Simulation summary

compound, space group, case, method, result, experiment
Au3As, Pm-3m, -, optB88-vdW, volume 30.4 Å³/atom, -
Ba3Sr3As4P2, P-62m, -, r2SCAN, electron effective mass 0.29 m_e, -
CuSc3O6, P-1, -1.5% (010) biaxial strain, r2SCAN, theoretical band gap 1.17 eV, -
BeS, P42/mnm, "+4.5% biaxial strain in the (001) plane, other dimensions held", HSE06, theoretical band gap 4.58 eV, unstrained BeS (F-43m): band gap 5.5 eV